Computed values

Crystal, Symmetry, System, Method, Remark, Result
cubic Cu1 Mg1 Ni1 Sc1, "F-43m, cubic", -, DFT-r2SCAN, -, density of states at the Fermi energy 0.62 per eV per atom
tetragonal Cr1 Ge1 O6 V1, "P4_2nm, tetragonal", -, r2SCAN+U, -, E_hull 58 meV per atom; ρ_calc 5.19 g/cc
monoclinic Pt2 Rh8 Sn1, "C2/m, monoclinic", 119Sn Mössbauer resonance, DFT-r2SCAN, -, "δIS (Sn, rel. to CaSnO3 or SnO2) 1.24 mm/s; quadrupole splitting (QS) at the Sn site -0.13 mm/s; electric field gradient (EFG) Vzz at tin nuclei 1.52 ×10²¹ V/m²; electric field gradient asymmetry η at the tin nucleus 0.62"
orthorhombic Ge1 La3 S6, "Cmc2_1, orthorhombic", -, DFT-HSE06, -, computed minimum direct energy gap 0.80 eV
trigonal Co1 Cu1 Sb2, "P-3m1, trigonal", -, DFT-r2SCAN, -, Im ε_inter at ħω = 3 eV 15; Im ε_inter at ħω = 5 eV 8.5
monoclinic Ce1 Cl1 O4 V1, "C2/m, monoclinic", -, r2SCAN + SOC, -, hole-band spin splitting 0.00 meV; linear-in-k valence-band spin-splitting parameter 0.00 eV Å; spin-splitting energy ΔE (CB) 0.00 meV; spin-splitting coefficient αCB 0.00 eV Å
B2 NiGa, Pm-3m, -, DFT-r2SCAN, "metallic, and in good metals electrons carry most of the heat", "κe (Wiedemann–Franz, 300 K) 72 W/(m K); bulk-to-shear modulus ratio 3.52; longitudinal sound velocity 5.23 km/s; S-wave velocity VS 2.38 km/s; Debye velocity 2.68 km/s; θD 349 K; amorphous limit of the lattice thermal conductivity 1.1 W/(m K)"
rhombohedral Ir3 Sn1 Sr2, "R-3m, rhombohedral", -, DFT-r2SCAN, -, Ir 5d electron count per atom (filled states) 8.3; mean energy of the filled iridium 5d states measured from the Fermi level -2.12 eV; Sn 5s electron count per atom (filled states) 1.4; mean energy of the filled tin 5s states measured from the Fermi level -8.25 eV; Sn 5p electron count per atom (filled states) 3.0; mean energy of the filled tin 5p states measured from the Fermi level -3.52 eV
orthorhombic Ac1 N1 Sb2 Sr3, "Immm, orthorhombic", -, r2SCAN+rVV10, -, E_hull 0.0 meV per atom; cohesive energy of the solid 4.17 eV atom⁻¹; ρ_calc 5.55 g/cc; formation energy E_f calculated with spin–orbit coupling (SOC) -1.306 eV atom⁻¹
orthorhombic Ba1 O6 Ru2, "Pbam, orthorhombic", -, DFT-r2SCAN, -, average net Bader charge per Ba atom 1.66 e; average net Bader charge per Ru atom 2.14 e; average net Bader charge per O atom -0.99 e
hexagonal In1 Mo3 Se3, "P6_3/m, hexagonal", -, r2SCAN+rVV10, -, real part of the dielectric function at 633 nm 26; imaginary relative permittivity (2nk) at 633 nm 9.3
orthorhombic Cr1 Ga1 Se3, "Pnma, orthorhombic", -, DFT-r2SCAN, -, electric field gradient (EFG) Vzz at gallium nuclei -1.61 ×10²¹ V/m²; electric field gradient asymmetry η at the gallium nucleus 0.64; absolute value of the nuclear quadrupole coupling constant of gallium 6.65 MHz; highest zero-field quadrupole resonance frequency of the Ga nuclei 3.54 MHz; electric field gradient (EFG) Vzz at chromium nuclei 1.00 ×10²¹ V/m²; electric field gradient asymmetry η at the chromium nucleus 0.55
Cr8Co, I4/mmm, -, DFT-r2SCAN, -, formation energy per atom 0.07 eV atom⁻¹
Ta2NbB6, P6/mmm, -, DFT-r2SCAN, -, Ta 5d electron count per atom (filled states) 3.9; mean energy of the filled tantalum 5d states measured from the Fermi level -4.96 eV; Nb 4d electron count per atom (filled states) 4.2; mean energy of the filled niobium 4d states measured from the Fermi level -4.66 eV; B 2p electron count per atom (filled states) 2.5; mean energy of the filled boron 2p states measured from the Fermi level -6.63 eV
orthorhombic Mg14 Sb1 Zn1, "Amm2, orthorhombic", -, DFT-r2SCAN, -, number of interstitial electrons per formula unit 4.77
AgBi2TeS3, R-3m, -, r2SCAN+rVV10, -, reflectance (λ = 450 nm) 42 %; reflectance (λ = 550 nm) 39 %; reflectance (λ = 633 nm) 34 %; reflectance (λ = 650 nm) 33 %